DFT results

Mn$_{3}$Fe$_{7}$Co$_{2}$Pd$_{2}$ in P4mm, no. 99, constrained to the Mn$_{3}$Fe$_{7}$Pt$_{2}$Pd$_{2}$ lattice
functional: HISS
theoretical band gap: 0.00 eV

Hf$_{2}$Sn$_{3}$S$_{6}$Se$_{4}$ in P3m1, no. 156
functional: r²SCANh
theoretical band gap: 1.48 eV

Mg3AlB8 in P6/mmm
functional: r²SCAN
theoretical band gap: 0.00 eV

Ga3AlAsBi3 in Pmm2
functional: r²SCAN
theoretical band gap: 0.00 eV

Ti$_{3}$Al in Pm$\bar{3}$n, no. 223, constrained to the V$_{3}$Al lattice
functional: r²SCAN+SOC
theoretical band gap: 0.00 eV
experimental value: unstrained Ti3Al (P63/mmc): band gap = 0 eV (metallic, no gap)

TiCo in Pm$\bar{3}$m, no. 221, uniaxially strained by -3.6% along [111], zero transverse strain
functional: HSE
theoretical band gap: 0.00 eV
experimental value: unstrained TiCo (Pm-3m): band gap = 0 eV (a metal, no gap)

Mn$_{2}$IrCo$_{2}$PdGa$_{2}$ in P$\bar{4}$m2, no. 115
functional: optB86b-vdW
theoretical band gap: 0.00 eV

Pb$_{2}$MgS$_{3}$ in I4/mmm, no. 139
functional: LDA
theoretical band gap: 0.92 eV